Q: What does r²SCAN ΔSCF on r²SCAN+rVV10 geometries give for a surface Mo atom (bonded to 10 Mo, and to 2 C of the adsorbate; 0.1 Å above the adsorbate-free surface's top heavy atom; one of 4 alike) beside reacted Hf(MeCp)2Me(OMe) (rearranged) on pristine molybdenum (110) substrate (θ = 0.65 nm⁻²) (remark: its lab check passed, but had no case like this; other products may be lower)?
A: The core-level Mo 3d5/2 binding energy (from the Fermi level, calibrated to one measured line) is 227.69 eV, the core-level Mo 3d5/2 binding-energy shift (relative to the substrate's own line) is -0.20 eV, the initial-state part of the Mo 3d5/2 shift (relative to the substrate's own line) is -0.10 eV and the final-state (screening) part of the Mo 3d5/2 shift (relative to the substrate's own line) is -0.10 eV.